DFT results

| crystal | symmetry | functional | result |
|---|---|---|---|
| VCo8 | I4/mmm | DFT-r2SCAN | V local moment -1.46 Bohr magnetons |
| CuFe3(PO4)4 | Pm | r2SCAN+U | Cu local moment -0.95 Bohr magnetons |
| Sc2FeRh | P4/mmm | DFT-r2SCAN | Sc local moment -0.28 Bohr magnetons; Fe local moment 2.61 Bohr magnetons; Rh local moment 0.06 Bohr magnetons |
| YSc₃Fe₈ | R3m | DFT-r2SCAN | Y local moment -0.52 Bohr magnetons |
| Na3EuF6 | R-3 | DFT-r2SCAN | Eu local moment 5.88 Bohr magnetons |
| GdZnAl | P6₃/mmc | DFT-r2SCAN | Gd local moment 7.27 Bohr magnetons |
| SrYbAl₃O₇ | Cmm2 | DFT-r2SCAN | Yb local moment 0.92 Bohr magnetons |
| Ti3NbFe4 | P4/mmm | DFT-r2SCAN | Nb local moment -0.56 Bohr magnetons |
| VW₂Mn₅B₂ | P4/mbm | DFT-r2SCAN | V local moment -0.77 Bohr magnetons; W local moment -0.23 Bohr magnetons; B local moment -0.07 Bohr magnetons |
| KBiCuCl₆ | C2 | r2SCAN+rVV10 | Cu local moment 0.60 Bohr magnetons |
| Ce₄ReBr₅ | C2/m | r2SCAN+U | Re local moment -0.15 Bohr magnetons |
| TiVC₂ | P6₃/mmc | DFT-r2SCAN | V local moment 0.45 Bohr magnetons |
| AcCrPuO6 | P-31c | DFT-r2SCAN | Cr local moment 2.21 Bohr magnetons; Pu local moment 2.35 Bohr magnetons; O local moment -0.07 Bohr magnetons |
| K₄Np₃PuSe₈ | R3̄m | r2SCAN+rVV10 | Np local moment 3.74 Bohr magnetons; Pu local moment 4.89 Bohr magnetons |
| LiCeHf₂N₄ | Cmcm | DFT-r2SCAN | Ce local moment 0.70 Bohr magnetons |
| CuPu₃S₆ | Cmc2₁ | DFT-r2SCAN | Cu local moment -0.15 Bohr magnetons |
| C₂₈H₂₂Cl₂CuN₆O₂S₂ | P1̄ | r2SCAN+rVV10 | Cu local moment 0.60 Bohr magnetons; Cl local moment 0.10 Bohr magnetons |
| PbMnCl₆ | C2/c | r2SCAN+U+rVV10 | Mn local moment 3.14 Bohr magnetons |
| ZnFe(PO₄)₂ | P2₁/m | r2SCAN+U | Zn local moment -0.08 Bohr magnetons; Fe local moment 3.86 Bohr magnetons |
| CePaSe₂ | R3̄m | DFT-r2SCAN | Ce local moment -1.05 Bohr magnetons; Pa local moment 1.12 Bohr magnetons |
| Hf₂CoB₂ | Cmmm | DFT-r2SCAN | Hf local moment -0.03 Bohr magnetons; Co local moment 1.50 Bohr magnetons |
| UNpFeIr | F4̄3m | DFT-r2SCAN | U local moment 1.21 Bohr magnetons; Np local moment 3.02 Bohr magnetons; Fe local moment -2.68 Bohr magnetons; Ir local moment -0.25 Bohr magnetons |
| CaNiMoO(PO₄)₂ | Pnma | r2SCAN+U | Ni local moment 1.70 Bohr magnetons; Mo local moment -0.96 Bohr magnetons |
| VWFe₄ | P3̄m1 | DFT-r2SCAN | V local moment -2.08 Bohr magnetons; W local moment 0.13 Bohr magnetons |